With rVV10, we obtain for WSn₂S₆ (R3̄) a shear modulus (Hill average) of 23.10 GPa, a Young's modulus (Hill average) of 57.82 GPa, an elastic constant C11 of 122.9 GPa, an elastic constant C12 of 34.26 GPa, an elastic constant C13 of 17.47 GPa and an elastic constant C33 of 34.97 GPa. With MACE-MPA-0+D3(BJ) (machine-learned potential), we obtain for Ag₂TeBr₆ (R3̄) a volume of 28.7 Å³ per atom. With SevenNet-0 (machine-learned potential), we obtain for SmCoSi (P4/nmm) a volume of 18.6 Å³ per atom. Calculations on Ba2CaNbSe6 (C2/m) with r2SCAN yield a volume of 29.2 Å³ per atom. Calculations on Sr2IrGe (R3m) with r2SCAN yield an elastic constant C33 of 34.31 GPa, an elastic constant C44 of 2.85 GPa and a Poisson's ratio (Hill average) of 0.345. With BEEF-vdW, we obtain for In₅N₃As₂ (R3m) (remark: doubtful: it includes the strain energy of another functional's geometry) a formation energy of 0.21 eV per atom. With PBEsol, we obtain for Fe₃Co₂PtNi₂ (Fmmm) a formation energy of -0.05 eV per atom. With r2SCAN, we obtain for PbHg₃SSe₃ (P3m1) (-3% biaxial strain in the (0001) plane) a volume of 29.9 Å³ per atom. With r2SCAN, we obtain for CrAg₃ (Pm3̄m) a volume of 17.2 Å³ per atom. With r2SCAN, we obtain for Mo₄Ru₅Al (P4/mmm) (+0.75% shear strain between [100] and [001]) a mean distance to the nearest neighbour of 2.664 Å, a shortest distance from Mo to its first shell of neighbours of 2.661 Å and a longest distance from Mo to its first shell of neighbours of 2.826 Å. Calculations on AuAlS₂ (R3m) with HSE06+BSE yield a median energy of the optical transitions of 5.176 eV. With HSE06, we obtain for CrIBr₂ (C2) (spins ferromagnetic) a largest spin moment on one atom of 3.094 μB. With WC, we obtain for K2NiF4-type Rb₂NiF₄ (spins parallel) a largest spin moment on one atom of 1.691 μB. Calculations on Ba2CdWO6 (Fm-3m) (on the lattice of Ba2ZnWO6) with SevenNet-l3i5 (machine-learned potential) yield a longitudinal speed of sound in a polycrystal of 5.767 km/s, a transverse speed of sound in a polycrystal of 2.836 km/s and an elastic Debye temperature of 392.7 K. Calculations on MgZnSn₂Sb₄ (I4̄) with HISS yield a volume of 32.6 Å³ per atom. Calculations on MgGaF5 (C2/c) with LDA (remark: doubtful: it includes the strain energy of another functional's geometry) yield a formation energy of -3.24 eV per atom. Calculations on Ge₃SnS₂Se₂ (Pmm2) with MACE-MPA-0 (machine-learned potential) yield a formation energy of -0.25 eV per atom. Calculations on Ba₂SrGaO (P4/mmm) with MACE-MPA-0 (machine-learned potential) yield a formation energy of -1.20 eV per atom. With PET-OMat-S (machine-learned potential), we obtain for Sn₄Ge₅Si₅ (R3m) (-1% biaxial strain in the (0001) plane) a volume of 25.5 Å³ per atom. Calculations on PdIn₂ (I4/mcm) with MACE-MPA-0 (machine-learned potential) yield a volume of 21.1 Å³ per atom. With WC, we obtain for TiAu₂Zn (P4/mmm) (remark: doubtful: it includes the strain energy of another functional's geometry) a formation energy of -0.37 eV per atom. Calculations on NiAl2S4 (C2/m) with MGGAC yield a largest spin moment on one atom of 1.450 μB. With PET-OMat-S (machine-learned potential), we obtain for WTi2Mo2C5 (R3m) (-1.2% biaxial strain in the (0001) plane) an energy relative to the unstrained cell of 4.482 meV/atom and a mean in-plane stress, positive in tension of -5.794 GPa. Calculations on TiIn₂AlO₆ (R3) with r²SCAN-L yield a magnetic moment of 0.09 μB per atom.